MgAl2O4 spinel [Fd-3m], +1.5% uniaxial strain along [111], other dimensions held / HSE / calculated smallest direct gap: 7.016 eV / median energy of the optical transitions: 14.94 eV / energy relative to the unstrained cell: 2.498 meV/atom / uniaxial stress, positive in tension: 6.022 GPa
B2 CuY / GGA-PBEsol / density of states within about 0.2 eV of the Fermi level: 0.583 states/eV per atom / mean Fermi velocity: 5.839 10⁵ m/s
Ti2ScN [R-3m] / PBEsol+DMFT / largest lasting moment of a d shell in the paramagnet: 0.142 μB / largest instantaneous moment of a d shell: 1.561 μB / mass enhancement of the quasiparticles: 1.138
Zr4N5 [I4/m], +1.6% biaxial strain in the (001) plane / GGA-PBEsol / calculated band gap: 0.00 eV
Ga2B2As3Sb [P3m1] / MS2 / density of states within about 0.2 eV of the Fermi level: 0.154 states/eV per atom
Pb2FeMoO6 [P4/mmm] / TPSS / net moment: 0.36 μB/atom
Ti2Cr6C4AsP3 [Cm], on the lattice of Ti2V6C4AsP3 / HSE / calculated band gap: 0.00 eV
BeCdSiO4 [I-4], on the lattice of BeCdGeO4 / DD-RSH-CAM / calculated smallest direct gap: 6.644 eV